Simulation summary

HfO2 (space group Pca21), Lu on Hf's site, charge +1, spin 1, about C1 symmetry, nucleus: Lu with 7 O at 2.13 to 2.39 Å, part of the defect, 2.35 Å from the atom with the most spin by HSE06 (remark: a lower, rearranged state exists; the electron may be partly the host's own; the isotropic part lacks core polarization) → isotropic hyperfine constant a_iso of lutetium-175 -6.62 MHz, anisotropic ¹⁷⁵Lu hyperfine constant b (A∥ = a + 2b) 3.76 MHz